Calculations on ReZr$_{2}$S$_{2}$Se$_{4}$ [P3m1] with TASK yield a density of states within about 0.2 eV of the Fermi level of 0.286 states/eV per atom.

Calculations on Sn$_{3}$CdO$_{4}$ [Amm2] with rVV10 yield a density of states within about 0.2 eV of the Fermi level of 0.043 states/eV per atom.

With HSE06+D3, we obtain for C$_{5}$H$_{5}$NO$_{3}$S [P2$_{1}$/c] (at p = 1.5 GPa) (remark: doubtful) a hole mass (harmonic mean over directions) of 6.758 m_e.

With HSE06, we obtain for copper difluoride [Pa-3] a net moment of 0.3 μB per atom.